hexagonal tungsten silicide (No. 180)
functional: DFT-HSE06
theoretical band gap: 0.46 eV
measured: WSi2 (hexagonal, P6222): band gap 0.4 eV (film, thermal gap from intrinsic region above 800 K, metastable phase, sheet resistivity vs temperature)